- perovskite CaTiO₃ with 2 K for Ca and 1 O vacancy per 8 formula units, lowest arrangement found, stress-free, space group Pm: r2SCAN+rVV10 (remark: not checked against measurements) average Ca bond length 2.509 angstrom, shortest nearest-neighbour bond length at Ca sites 2.336 angstrom, effective coordination number (ECN) of calcium 8.3, maximum atomic displacement of Ca relative to its ideal position 0.27 angstrom, average K bond length 2.804 angstrom, shortest nearest-neighbour bond length at K sites 2.543 angstrom
- perovskite CaTiO₃ with 4 K at Ca sites and 4 Nb at Ti sites among 8 formula units, one quasi-random cell, stress-free, space group P1: r2SCAN+rVV10 (remark: not checked against measurements) average Ca bond length 2.532 angstrom, shortest nearest-neighbour bond length at Ca sites 2.375 angstrom, effective coordination number (ECN) of calcium 8.2, maximum atomic displacement of Ca relative to its ideal position 0.45 angstrom, average K bond length 2.758 angstrom, shortest nearest-neighbour bond length at K sites 2.549 angstrom
- perovskite CaTiO3 with 1 Na for Ca and 1 Nb for Ti in 8 formula units, one quasi-random cell, stress-free, space group P1: r2SCAN+rVV10 (remark: not checked against measurements) average Ca bond length 2.461 angstrom, shortest nearest-neighbour bond length at Ca sites 2.316 angstrom, effective coordination number (ECN) of calcium 7.7, maximum atomic displacement of Ca relative to its ideal position 0.32 angstrom, average Na bond length 2.512 angstrom, shortest nearest-neighbour bond length at Na sites 2.311 angstrom